Computed values

compound & space group & system & functional & result \\
\hline
BiPd4Sr2Sb & C2/c & - & HSE06 & calculated E_g 0.00 eV \\
PtRh3 (100) surface & I4/mmm & 7.6-Å-thick slab & BEEF-vdW & electronic DOS in a window of about ±0.2 eV centered on the Fermi energy 1.834 states/eV per atom \\